formula & case & theory & remark & initial-state contribution to the Zn 1s binding energy shift from the average over Zn atoms in the defect-free film [eV] & initial-state chemical shift of the Zn 1s XPS binding energy from the same atom's defect-free value [eV] \\
\hline
non-crystalline InGaZnO$_{4}$ & Zn atom (bonded to 4 O; 2.44 Å from the defect) at interstitial H (charge -1; as a hydroxyl; nearest metals Zn at 2.3 Å, In at 2.4 Å, Zn at 2.4 Å, Zn at 2.5 Å and Zn at 2.8 Å) & DFT-r2SCAN & not checked against measurements; a learned potential made the glass; it may ionize in a larger cell; metals trap two of the electrons, and in HSE06 such forms are almost never as stable as charge +1; includes a lasting rearrangement of the glass; without the cell's charged background, about 0.2 eV higher per unit of positive charge; with the core hole its sign may differ & 0.09 & 0.52 \\
amorphous In-Ga-Zn oxide (In:Ga:Zn = 3:1:1) & Zn atom (bonded to 4 O; 2.78 Å from the defect) at interstitial H (charge -1; as a hydroxyl; nearest metals In at 2.5 Å, In at 2.6 Å, In at 2.7 Å, Zn at 2.8 Å and In at 2.8 Å) & DFT-r2SCAN & not checked against measurements; a learned potential made the glass; metals trap two of the electrons, and in HSE06 such forms are almost never as stable as charge +1; includes a lasting rearrangement of the glass; without the cell's charged background, about 0.2 eV higher per unit of positive charge; with the core hole its sign may differ & 0.39 & 0.12 \\